Simulation summary

monoclinic HfO2, (W(Hf)–Mg(Hf)) defect complex, charge -1, spin 1/2, about C1 symmetry, nucleus: O with 3 Hf at 2.15 to 2.26 Å and 1 W at 2.17 Å, 2.17 Å from the atom with the most spin; r²SCAN on HSE06 geometries; quadrupole coupling eQVzz/h of ¹⁷O -1.97 MHz; net spin on the atom (in its Voronoi cell) 0.039 electrons